| crystal | case | theory | remark | bond length F-Al [Å] | bond length F-Al (to the adsorbate) [Å] |
|---|---|---|---|---|---|
| AlN(0001), with three F for every four top Al atoms | surface F atom (bonded to Al, and to Al of the adsorbate; 0.1 Å below the adsorbate-free surface's top heavy atom) beside intact adsorbed AlMe2Cl, coverage 1.00 per nm² | r2SCAN+rVV10 | the slab has an unscreened polarization field; at best metastable, as a reacted form is lower; a bond of the surface opens | 1.77 | 1.77 |